Simulation summary

| compound | case | method | remark | result |
|---|---|---|---|---|
| hydroxylated ZrO2(-111) in the monoclinic phase, with 4.5 bridging OH/nm² | reaction C3H9OSi* + H2 → C3H10OSi + H* at a full inhibitor layer of (dimethylamino)trimethylsilane (bound by SiMe3(NMe2) + H* → SiC3H9* + C2H7N; 3.0 per nm²), surface cell area 1.33 nm², p = 10 Pa | transition-state theory on r2SCAN+rVV10 | this method missed its lab check on layers' densities and losses; a higher saddle may lie on the way; a lower path may exist | log10 of the net turnover frequency in s⁻¹ at 150 °C, neglecting competing reactions -16.6; log10 of the net turnover frequency in s⁻¹ at 250 °C, neglecting competing reactions -11.8; log10 of the net turnover frequency in s⁻¹ at 350 °C, neglecting competing reactions -8.6; log10 of the net turnover frequency in s⁻¹ at 450 °C, neglecting competing reactions -6.3 |
| amorphous SiO2 film surface with an areal OH density of 4.1/nm² | reaction O-H* + Ru(dmbd)(CO)3 → O-Ru(CO)3(dmbd·H)* (Ru(dmbd)(CO)3 = tricarbonyl(2,3-dimethylbutadiene)ruthenium) at a full inhibitor layer of trimethoxy(propyl)silane (bound by Si(nPr)(OMe)3 + H* → SiC5H13O2* + CH4O; 2.8 per nm²), less one molecule per cell,, surface cell area 1.45 nm², p = 10 Pa | transition-state theory on rev-vdW-DF2//r2SCAN+rVV10 | not checked against measurements; an unconfirmed saddle; one patch of a glass that a learned potential made; the product can fall back, so it assumes a further step that takes 1 s; the slab has a lower form; with estimated vibrations | log10 of the net turnover frequency in s⁻¹ at 150 °C, neglecting competing reactions -23.0; log10 of the net turnover frequency in s⁻¹ at 250 °C, neglecting competing reactions -21.8; log10 of the net turnover frequency in s⁻¹ at 350 °C, neglecting competing reactions -20.9 |
| Cu (111), bare | reaction Hf(MeCp)2Me(OMe) → Hf(MeCp)2(OMe)* + Me* (Hf(MeCp)2Me(OMe) = methoxo(methyl)bis(methylcyclopentadienyl)hafnium) at a full inhibitor layer of butanethiol (bound by BuSH → C4H9S* + ½ H2; 6.1 per nm²), less one molecule per cell,, surface cell area 1.48 nm², p = 10 Pa | transition-state theory on optB88-vdW//r2SCAN+rVV10 | not checked against measurements; a lower path may exist; a product has no bond to the surface, and might desorb; a surface atom is drawn up, over an unknown barrier; an unconfirmed saddle; the product can fall back, so it assumes a further step that takes 1 s; with estimated vibrations | log10 of the net turnover frequency in s⁻¹ at 150 °C, neglecting competing reactions -26.1; log10 of the net turnover frequency in s⁻¹ at 250 °C, neglecting competing reactions -23.4; log10 of the net turnover frequency in s⁻¹ at 350 °C, neglecting competing reactions -22.1 |
| amorphous HfO2 film surface with an areal OH density of 6.7/nm² | reaction Hf(NMe2)4 → HfC8H24N4(H)* (in which the surface's O-H bond parts, with what it took from the surface in brackets; Hf(NMe2)4 = tetrakis(dimethylamido)hafnium) at a full inhibitor layer of bis(dimethylamino)dimethylsilane (bound by SiMe2(NMe2)2 + H* → SiC4H12N* + C2H7N; 1.7 per nm²), less one molecule per cell,, surface cell area 1.19 nm², p = 10 Pa | transition-state theory on r2SCAN+rVV10 | not checked against measurements; one patch of a glass that a learned potential made; other bonds change too; the product can fall back, so it assumes a further step that takes 1 s; with estimated vibrations | log10 of the net turnover frequency in s⁻¹ at 150 °C, neglecting competing reactions 4.1; log10 of the net turnover frequency in s⁻¹ at 250 °C, neglecting competing reactions 4.1; log10 of the net turnover frequency in s⁻¹ at 350 °C, neglecting competing reactions 3.3 |
| bare Mo(110) | reaction Mo(NtBu)2(NMe2)2 → Mo(NtBu)(NMe2)2* + NtBu* (Mo(NtBu)2(NMe2)2 = bis(tert-butylimido)bis(dimethylamido)molybdenum) at a full inhibitor layer of trimethoxy(propyl)silane (bound by Si(nPr)(OMe)3 → SiC5H13O2* + CH2O* + ½ H2; 2.0 per nm²), less one molecule per cell,, 1.54 nm² cell, gas at 10 Pa | transition-state theory on rev-vdW-DF2//r2SCAN+rVV10 | not checked against measurements; a structure isn't fully relaxed; from a constrained structure, not a true saddle; the final products' energy is unknown; the inhibitors move aside, over an unknown barrier; the top may be a constrained point on the way into the layer; with estimated vibrations | log10 of the net turnover frequency in s⁻¹ at 150 °C, neglecting competing reactions -43.7; log10 of the net turnover frequency in s⁻¹ at 250 °C, neglecting competing reactions -36.5; log10 of the net turnover frequency in s⁻¹ at 350 °C, neglecting competing reactions -31.6 |
| amorphous Si3N4, surface groups: 4.3 NH2/nm² + 4.3 NH/nm² | reaction FC6H4NH2 → C6H5FN* + H* (by N-H scission, opening one of the surface's Si-N bonds), surface cell area 1.16 nm², p = 10 Pa | transition-state theory on optB88-vdW//r2SCAN+rVV10 | r2SCAN+rVV10 missed its lab check on sticking probabilities; a lower path may exist; its edge-sharing tetrahedra may be unusually reactive; one patch of a glass that a learned potential made; the adsorbed and transition states count from slightly different forms of the surface; the product can fall back, so it assumes a further step that takes 1 s; the slab has a lower form | log10 of the net turnover frequency in s⁻¹ at 150 °C, neglecting competing reactions -8.1; log10 of the net turnover frequency in s⁻¹ at 250 °C, neglecting competing reactions -7.2; log10 of the net turnover frequency in s⁻¹ at 350 °C, neglecting competing reactions -8.0; log10 of the net turnover frequency in s⁻¹ at 450 °C, neglecting competing reactions -8.8 |
| W (110), bare | reaction [C2H5O]* + HfCp2Me2 → Me* + [C2H5O]Hf(C5H5)2Me (HfCp2Me2 = bis(cyclopentadienyl)dimethylhafnium) at a full inhibitor layer of ethanol (bound by EtOH → C2H5O* + ½ H2; 6.7 per nm²), less one molecule per cell,, surface cell area 1.48 nm², p = 10 Pa | transition-state theory on rev-vdW-DF2//r2SCAN+rVV10 | not checked against measurements; a higher saddle may lie on the way; an inhibitor lifts off the surface, over an unknown barrier; from a constrained structure, not a true saddle; includes a rearrangement of the surface; the reference layer relaxed to a lower form; the separated products may be too high; the top may be a constrained point on the way into the layer; with estimated vibrations | log10 of the net turnover frequency in s⁻¹ at 150 °C, neglecting competing reactions -24.3; log10 of the net turnover frequency in s⁻¹ at 250 °C, neglecting competing reactions -20.4; log10 of the net turnover frequency in s⁻¹ at 350 °C, neglecting competing reactions -17.8 |
| Si(100)-(2×1):H with one H per dimer atom | reaction Si-H* + Si3H8 → Si-SiH(SiH3)2* + H2, surface cell area 1.18 nm², p = 10 Pa | transition-state theory on HSE06-D3(BJ)//r2SCAN+rVV10 | r2SCAN+rVV10 missed its lab check on sticking probabilities; with estimated vibrations | log10 of the net turnover frequency in s⁻¹ at 150 °C, neglecting competing reactions -19.5; log10 of the net turnover frequency in s⁻¹ at 250 °C, neglecting competing reactions -15.7; log10 of the net turnover frequency in s⁻¹ at 350 °C, neglecting competing reactions -13.1; log10 of the net turnover frequency in s⁻¹ at 450 °C, neglecting competing reactions -11.3 |
| amorphous Al2O3 film surface with an areal OH density of 7.2/nm² | reaction Mo(MeCp)(CO)2(NO) → Mo(MeCp)(CO)(NO)* + CO (Mo(MeCp)(CO)2(NO) = dicarbonyl(methylcyclopentadienyl)(nitrosyl)molybdenum) at a full inhibitor layer of acetylacetone (enol) (bound by Hacac + OH* → C5H7O2* + H2O; 3.6 per nm²), surface cell area 1.11 nm², p = 10 Pa | transition-state theory on HSE06-D3(BJ)//r2SCAN+rVV10 | not checked against measurements; a surface atom is drawn up, over an unknown barrier; an unconfirmed saddle; one patch of a glass that a learned potential made; the slab has a lower form; with estimated vibrations | log10 of the net turnover frequency in s⁻¹ at 150 °C, neglecting competing reactions -27.4; log10 of the net turnover frequency in s⁻¹ at 250 °C, neglecting competing reactions -22.7; log10 of the net turnover frequency in s⁻¹ at 350 °C, neglecting competing reactions -19.5 |
| Ru (0001), bare | reaction Hf(NEtMe)4 → C12H31HfN4* + H* (by C-H scission; Hf(NEtMe)4 = tetrakis(ethylmethylamido)hafnium) at a full inhibitor layer of 3-hexyne (bound by hexyne → C6H9* + ½ H2; 3.2 per nm²), less one molecule per cell,, surface cell area 1.57 nm², p = 10 Pa | transition-state theory on rev-vdW-DF2//r2SCAN+rVV10 | not checked against measurements; a product has no bond to the surface, and might desorb; an unconfirmed saddle; assumes that the H is carried off; with estimated vibrations | log10 of the net turnover frequency in s⁻¹ at 150 °C, neglecting competing reactions -10.0; log10 of the net turnover frequency in s⁻¹ at 250 °C, neglecting competing reactions -9.4; log10 of the net turnover frequency in s⁻¹ at 350 °C, neglecting competing reactions -9.0 |
| clean TiN(100) surface | reaction phenol → OPh* + H* (by O-H scission, with the H going to the surface's N), surface cell area 1.16 nm², p = 10 Pa | transition-state theory on r2SCAN+rVV10 | this method missed its lab check on sticking probabilities; the product can fall back, so it assumes a further step that takes 1 s | log10 of the net turnover frequency in s⁻¹ at 150 °C, neglecting competing reactions 3.0; log10 of the net turnover frequency in s⁻¹ at 250 °C, neglecting competing reactions -0.1; log10 of the net turnover frequency in s⁻¹ at 350 °C, neglecting competing reactions -2.2; log10 of the net turnover frequency in s⁻¹ at 450 °C, neglecting competing reactions -3.8 |